Simulation summary

According to LDA+U, the (001) facet of alpha-silver metavanadate (C2/c) (7.9-Å-thick slab) has an ionization potential of 6.91 eV.

According to DFT (LDA), the (001) facet of Ru2NaKO6 (C2/c) (13.7-Å-thick slab) (remark: not the ground state) has an ionization potential of 4.53 eV.

At the DFT-PBEsol level, the (010) surface of RbGaP (C2/m) (9.9 Å film) shows an ionization potential of 2.50 eV.

According to hybrid DFT (HSE06), the (010) surface of Sr3Cu2O5 (Immm) (7.8 Å film) has an ionization potential of 4.14 eV.

At the hybrid DFT (HSE06) level, the (11-20) facet of LuNaSe2 (R-3m) (6.0-Å-thick slab) shows an ionization potential of 5.01 eV.

At the TASK level, a nanosheet of SnZrS4 (C2/m) (number of layers: 2) shows an ionization potential of 7.13 eV.

At the optB88-vdW level, a nanosheet of Pt4S3Se5 (Cm) (layer count 1) (remark: doubtful) shows an ionization potential of 5.77 eV.

At the DFT-PBEsol level, the (010) facet of SrN6 (Fddd) (8.6-Å-thick slab) shows an ionization potential of 5.57 eV.

According to DFT-PBEsol, the (11-20) facet of Ca2RaAs2 (P-3m1) (9.7-Å-thick slab) has an ionization potential of 3.57 eV.

According to hybrid DFT (HSE06), the (100) surface of Fr2SnI4 (I4/mmm) (6.1 Å film) has an ionization potential of 5.09 eV.

At the rVV10 level, a nanosheet of CoTeMoO6 (P21212) (layer count 1) (remark: not the ground state) shows an ionization potential of 6.36 eV.

According to DFT (r2SCAN), the (010) facet of Hg3SnSe4 (Pmn21) (15.0-Å-thick slab) has an ionization potential of 4.84 eV.